DFT results

1. Ag2Cu3 [I4/mmm], (001) surface, 8.7 Å film: vdW-DF-cx density of states within about 0.2 eV of the Fermi level 0.293 states/eV per atom